Simulation summary

formula	symmetry	case	method	remark	result	observed
In₂GaP₃	I4̄m2, No. 119	-1% biaxial strain in the (110) plane	PET-MAD-S 1.6 (machine-learned potential)	-	lowest optical phonon at the zone centre (negative if imaginary) 66.42 cm⁻¹	-
PbGe	I4̄m2, No. 119	-	DFT-LDA	-	volume 23.8 Å³/atom	-
HfZrSi₂O₈	I4̄m2, No. 119	+0.5% biaxial strain in the (110) plane	GGA-PBE	-	calculated smallest direct gap 5.001 eV	-
Cr2F5	C2/c	spins ferromagnetic	DFT-LDA	doubtful: it includes the strain energy of another functional's geometry	formation energy -2.55 eV/atom	-
Nb₁₀FeBi₄Sb	I422, No. 97	-	GGA-PBE	-	lattice constant a 10.88 Å; lattice constant c 5.339 Å	-
CoZn13	C2/m	-	DFT-LDA	-	density of states within about 0.4 eV of the Fermi level 0.241 states/eV per atom	-
Zn₂SeTe	R3m, No. 160	-	HSE03	-	calculated band gap 1.38 eV	ZnSe0.5Te0.5 (alloy, F-43m): band gap = 2.12 eV
MgHfO3	P4mm	-	MACE-MPA-0+D3(BJ) (machine-learned potential)	-	formation energy -3.06 eV/atom	-
Sn₃SiC₄	P4̄3m, No. 215	-	HSE06@PBE	-	calculated band gap 2.40 eV	-
Ti₂MoAl	Fm3̄m, No. 225	-	SCAN	-	calculated band gap 0.00 eV	-
In₂AlP₂As	P3m1, No. 156	on the lattice of In2GaP2As	r²SCAN	-	elastic constant C33 140.4 GPa; elastic constant C44 31.35 GPa; Poisson's ratio (Hill average) 0.280; longitudinal speed of sound in a polycrystal 5.204 km/s; transverse speed of sound in a polycrystal 2.878 km/s; elastic Debye temperature 327.5 K	-
TiTaC	R3m, No. 160	-	GGA-PBEsol	-	density of states within about 0.2 eV of the Fermi level 0.670 states/eV per atom; mean Fermi velocity 3.613 10⁵ m/s	-